Computed values

CaFeO$_{2}$Cl [No. 12], (100) facet, film thickness 14.1 Å / HSE (remark: not the ground state) / ionization potential: 6.9 eV